Calculated properties

HSEsol run on SrYSb [I4/mmm], P substituting for Sb, 25% P finished: near-Fermi-level density of states (DOS, window half-width ≈ 0.4 eV) = 0.780 states/eV per atom
DFT (PBEsol) run on AgPt₃Cu₂Al₁₀ [Amm2] finished: near-Fermi-level density of states (DOS, window half-width ≈ 0.4 eV) = 0.344 states/eV per atom